Calculated properties

amorphous Ga-Zn oxide (Ga:Zn = 1:1), Ga atom (neighbours O at 1.82, 1.83, 1.84 and 1.88 Å; H at 2.08 Å; nearest metal Zn at 2.87 Å; 2.0 Å from the defect) at an O vacancy holding two H (charge +1; as two H on metals; the missing O was bonded to 2 Ga and 1 Zn; nearest metals Ga at 2.0 Å, Zn at 2.0 Å, Ga at 2.4 Å, Zn at 3.1 Å and Ga at 3.2 Å) | LAK on r²SCAN geometries (remark: a learned potential made the glass; the structure isn't a minimum in HSE06; this form is never the stable one in HSE06) | atomic s spin population ρ<sub>s</sub> in the PAW sphere: -0.003 electrons | atomic p spin population (PAW sphere): 0.001 electrons | n<sub>d</sub>↑ − n<sub>d</sub>↓ in the atom's PAW sphere: 0.011 electrons
amorphous oxide with a metal composition of In:Ga:Zn = 1:2:1, In atom (neighbours O at 2.04, 2.11, 2.15, 2.15 and 2.17 Å; nearest metal Zn at 3.12 Å; 2.61 Å from the defect) at an O vacancy (charge +1; the missing O was bonded to 3 In and 1 Ga; nearest metals In at 2.4 Å, In at 2.4 Å, In at 2.6 Å, Ga at 2.9 Å and Zn at 3.1 Å) | r2SCAN meta-GGA (remark: a learned potential made the glass; it may ionize in a larger cell; this form is never the stable one in HSE06) | atomic s spin population ρ<sub>s</sub> in the PAW sphere: 0.004 electrons | atomic p spin population (PAW sphere): -0.001 electrons | n<sub>d</sub>↑ − n<sub>d</sub>↓ in the atom's PAW sphere: 0.000 electrons
amorphous-phase InGaZnO<sub>4</sub>, O atom (neighbours Ga at 1.83 Å (which has 3 O), Zn at 1.96 Å (4 O), In at 2.02 Å (5 O); 3.1 Å from the defect) at an O vacancy (charge +1; the missing O was bonded to 1 In, 1 Ga and 1 Zn; nearest metals Ga at 1.9 Å, Zn at 2.3 Å, In at 2.5 Å, Zn at 3.2 Å and In at 3.4 Å) | r2SCAN meta-GGA (remark: a learned potential made the glass; it may ionize in a larger cell; this form is never the stable one in HSE06) | atomic s spin population ρ<sub>s</sub> in the PAW sphere: 0.006 electrons | atomic p spin population (PAW sphere): 0.025 electrons
amorphous indium gallium oxide with an atomic In:Ga ratio of 1:1, O atom (neighbours Ga at 1.84 Å (which has 4 O), Ga at 1.90 Å (5 O), In at 2.19 Å (4 O); 3.21 Å from the defect) at an O vacancy holding one H (charge 0; as H on metal; the missing O was bonded to 3 In; nearest metals In at 1.9 Å, In at 2.1 Å, Ga at 3.2 Å, In at 3.3 Å and In at 3.5 Å) | HSE06 on r²SCAN geometries (remark: a learned potential made the glass; it may ionize in a larger cell; this form is never the stable one in HSE06) | atomic s spin population ρ<sub>s</sub> in the PAW sphere: 0.013 electrons | atomic p spin population (PAW sphere): 0.067 electrons
amorphous oxide with a metal composition of In:Ga:Zn = 1:1:2, Zn atom (neighbours O at 1.93, 1.94 and 2.23 Å; nearest metal Zn at 2.61 Å; 1.74 Å from the defect) with the most spin in its sphere at an O vacancy (charge +1; the missing O was bonded to 1 In, 1 Ga and 2 Zn; nearest metals Zn at 1.7 Å, Zn at 2.0 Å, In at 2.3 Å, Ga at 2.9 Å and Ga at 3.7 Å) | LAK on r²SCAN geometries (remark: a learned potential made the glass; this form is never the stable one in HSE06) | atomic s spin population ρ<sub>s</sub> in the PAW sphere: 0.083 electrons | atomic p spin population (PAW sphere): 0.070 electrons | n<sub>d</sub>↑ − n<sub>d</sub>↓ in the atom's PAW sphere: 0.000 electrons
amorphous indium gallium oxide with an atomic In:Ga ratio of 3:1, In atom (neighbours O at 2.04, 2.10, 2.16, 2.22 and 2.34 Å; nearest metal Ga at 3.16 Å; 2.38 Å from the defect) at an O vacancy (charge +1; the missing O was bonded to 3 In and 1 Ga; nearest metals Ga at 1.8 Å, In at 2.3 Å, In at 2.4 Å, In at 3.2 Å and In at 3.7 Å) | HSE06 on r²SCAN geometries (remark: a learned potential made the glass; it may ionize in a larger cell; this form is never the stable one in HSE06) | atomic s spin population ρ<sub>s</sub> in the PAW sphere: 0.011 electrons | atomic p spin population (PAW sphere): 0.005 electrons | n<sub>d</sub>↑ − n<sub>d</sub>↓ in the atom's PAW sphere: 0.003 electrons
amorphous oxide with a metal composition of In:Ga:Zn = 1:3:2, O atom (neighbours Ga at 1.78 Å (which has 3 O), Ga at 1.90 Å (5 O), In at 2.35 Å (5 O); 3.76 Å from the defect) at an O vacancy holding one H (charge 0; as H on metal; the missing O was bonded to 1 In, 1 Ga and 1 Zn; nearest metals Zn at 1.9 Å, In at 2.2 Å, Ga at 2.9 Å, Zn at 3.3 Å and Zn at 3.7 Å) | r2SCAN meta-GGA (remark: a learned potential made the glass; this form is never the stable one in HSE06) | atomic s spin population ρ<sub>s</sub> in the PAW sphere: 0.002 electrons | atomic p spin population (PAW sphere): 0.052 electrons
amorphous oxide with a metal composition of In:Ga:Zn = 1:4:1, O atom (neighbours Ga at 1.86 Å (which has 4 O), In at 2.12 Å (3 O), In at 2.17 Å (6 O); 3.28 Å from the defect) at an O vacancy (charge +1; the missing O was bonded to 1 In and 2 Ga; nearest metals In at 1.6 Å, Ga at 2.6 Å, Ga at 3.1 Å, Zn at 3.3 Å and Ga at 3.4 Å) | LAK on r²SCAN geometries (remark: a learned potential made the glass; this form is never the stable one in HSE06) | atomic s spin population ρ<sub>s</sub> in the PAW sphere: 0.006 electrons | atomic p spin population (PAW sphere): 0.049 electrons